Task: estimate the GGA-PBEsol result for a Te-for-Br substitution (TeBr) in rock-salt lithium bromide (Fm3̄m) (1 in every 16 substituted).
Answer: substitution energy 3.49 eV

Task: estimate the SevenNet-l3i5 (machine-learned potential) result for Bi substituting for Te in Pt2S2SeTe (Pm) (1 in 8) (remark: doubtful: it includes the strain energy of another functional's geometry).
Answer: substitution energy -0.09 eV

Task: estimate the PET-MAD-S 1.6 (machine-learned potential) result for an Al-for-Ge substitution (AlGe) (next to 3 Ir and 6 Pd) in IrPdGe (P31m) (1 in every 9 substituted).
Answer: substitution energy -0.65 eV

Q: What does vdW-DF-cx give for a Ga-for-Sn substitution (GaSn) in ordered Sn₀.₁Ge₀.₉ (R3m) (1 in every 4 substituted) (remark: doubtful: it includes the strain energy of another functional's geometry)?
A: The substitution energy is -0.32 eV.

Task: estimate the PET-MAD-S 1.6 (machine-learned potential) result for Ir substituting for Rh in Ru5Rh2 (C2/m) (1 in 10).
Answer: substitution energy -0.15 eV

Task: estimate the r²SCAN result for an Al-for-Si substitution (AlSi) (site 1 of 2) in hR6-calcium disilicide (1 in every 16 substituted) (remark: doubtful: it includes the strain energy of another functional's geometry).
Answer: substitution energy 0.28 eV

Q: What does PET-OMAD-S+D3(BJ) (machine-learned potential) give for a Te-for-S substitution (TeS) (site 1 of 5) in Cd₄Hg₂S₅Se (Cm) (1 in every 15 substituted)?
A: The substitution energy is 0.83 eV.

Q: What does DFT-LDA give for a Ru-for-Nb substitution (Ru(Nb)) in VNbS₄ (P6̄m2) (1 in every 4 substituted) (remark: doubtful: it includes the strain energy of another functional's geometry)?
A: The substitution energy is 0.69 eV.

Q: What does GGA-PBE give for a Sn-for-Ge substitution (SnGe) (6-fold site) in ZrGe₃Si₂N₈ (Imm2) (1 in every 6 substituted)?
A: The substitution energy is 0.98 eV.

Q: What does WC give for Ga substituting for Si (site 5 of 9) in GeSi9 (R3m) (1 in 36) (remark: doubtful: it includes the strain energy of another functional's geometry)?
A: The substitution energy is 0.73 eV.

Q: What does GGA-PBE give for a P-for-Se substitution (PSe) in a sheet of PtSSe (1 in every 12 substituted) (remark: doubtful: it includes the strain energy of another functional's geometry)?
A: The substitution energy is 0.85 eV.

Task: estimate the PET-OMat-S (machine-learned potential) result for an In-for-Cd substitution (InCd) (12-fold site) in KCd₁₃ (Fm3̄c) (1 in every 26 substituted).
Answer: substitution energy 0.08 eV